First-principles data

the study of doping limits (r2SCAN+rVV10, against HSE06's band edges) predicts that GaAlSb2 (No. 122) has an E_pin(p-type) − E_VBM of -0.66 eV and an n-type doping limit below the conduction band minimum of 0.09 eV.

RPBE gives a EuTl3(10-10) slab (No. 194) (remark: relaxed again to a volume 11% larger than its try's) a ΔE_N (RPBE) of 0.48 eV.

r²SCAN predicts that GdAg24Al7F48 (No. 2) has a bulk modulus B0 of 66 GPa.

r2SCAN+U predicts that ZnNiGeO4 (No. 91) has a density ρ of 6.06 g/cm³ and an energy relative to the most stable decomposition products of -27 meV per atom.

r²SCAN predicts that Ba3Y2H12 (P4/mbm) has a bulk modulus B0 of 33 GPa.

r²SCAN predicts that Zr2Co5AlB2 (No. 127) has a density ρ of 7.60 g/cm³, an energy relative to the most stable decomposition products of 22 meV per atom, a cohesive energy of the solid of 5.60 eV/atom and a Fermi-level density of states of 0.33 per eV per atom.

r²SCAN predicts that La2MgRe3 (No. 194) has a bulk modulus B0 of 128 GPa.

the study of doping limits (r2SCAN+rVV10, against HSE06's band edges) gives SrLaInS4 (No. 4) an n-type doping limit below the conduction band minimum of 0.77 eV, an E_pin(p-type) − E_VBM of 1.06 eV and a lower of the n-type and p-type doping limits of 0.77 eV.

r2SCAN+rVV10 predicts that Sn2Se3 (No. 166) has a bulk modulus B0 of 31 GPa.

PBEsol predicts that RbMg6(BF4)F12 (No. 12) has an E_form of -3.38 eV/atom.

r²SCAN predicts that a HoPd2Ge(201) slab (No. 62) has a surface energy of 1.33 J m-2.

r²SCAN predicts that a PbMg8Cd15Zn8O32(001) slab (No. 12) has a surface energy of 0.66 J m-2.

HSE06 gives Mg2MnN2 (No. 72) a computed direct band gap of 1.58 eV.

r2SCAN+rVV10 gives KNdTeSe (R3m) an E_form of -1.84 eV/atom.

HSE06 gives TaVO4 (No. 18) a computed energy gap of 2.16 eV.

r²SCAN predicts that SmNi2Si2 (No. 139) has a G of 77 GPa and a Young's modulus of elasticity of 196 GPa.